Calculated properties

HSE06 run on potassium hexaiodotellurate(IV) (K2TeI6) (Fm-3m, #225) (remark: without LO-TO splitting) finished: highest phonon wavenumber at q = 0 (without LO–TO splitting) = 162 cm⁻¹
HSEsol run on In4Al2NSb5 (Pm, #6) finished: V/N = 28 Å3/atom
PBEsol run on BaAgBiTe3 (P21/m, #11) finished: hole effective mass m_h* harmonically averaged over directions = 0.886 m₀, Hill-averaged shear modulus G_H = 17.46 GPa, modulus of elasticity (Hill average) = 44.42 GPa, ν_VRH = 0.272, longitudinal wave speed c_L in a polycrystal = 2.830 km/s
PBEsol run on MgCd2Te3 (Cmc21), -2.25% uniaxial strain along [001], other dimensions held finished: calculated energy gap = 1.3 eV
r2SCAN run on ordered AgCl0.75Br0.25 (I-42m, #121) finished: calculated energy gap = 1.6 eV
PBEsol run on double perovskite MgLa2GeO6 (remark: doubtful: two programs disagree under PBEsol) finished: double refraction (n_e − n_o) = -0.045
PBEsol run on Mg2Pd3Ga (P-3m1, #164) finished: average DOS within approximately ±0.2 eV of the Fermi level = 0.395 states/eV per atom, free-carrier plasma energy averaged over all directions = 7.091 eV, ab-plane unscreened plasma frequency = 7.175 eV, Drude ħω_p (c-axis component) = 6.918 eV, orientation-averaged ρλ product = 8.681 10⁻¹⁶ Ω m², basal-plane ρλ = 8.422 10⁻¹⁶ Ω m²
PET-OMat-S (machine-learned potential) run on UCdNAs (R-3m) finished: lowest Γ-point phonon frequency excluding acoustic modes (imaginary reported as negative) = 35.94 cm⁻¹
r2SCAN run on TaAg (P4/mmm, #123) finished: basal-plane ρλ = 5.440 10⁻¹⁶ Ω m², ρ_0 × λ (∥ c) = 13.13 10⁻¹⁶ Ω m²
PBEsol run on LiGa2Ge (P4/mmm) finished: elastic stiffness c33 = 89.85 GPa, elastic stiffness c44 = 18.91 GPa, free-carrier plasma energy averaged over all directions = 9.558 eV, ab-plane unscreened plasma frequency = 9.109 eV, Drude ħω_p (c-axis component) = 10.40 eV, orientation-averaged ρλ product = 7.480 10⁻¹⁶ Ω m²
r2SCAN run on SrCuPb (I41md, #109), with the lattice vectors of SrCuGe finished: average nearest-neighbour interatomic distance = 2.718 Å, mean bond length between the Pb site and its 3 nearest neighbours = 2.469 Å
HSEsol run on CoRh3Sn8 (P422, #89) finished: average DOS within approximately ±0.4 eV of the Fermi level = 0.302 states/eV per atom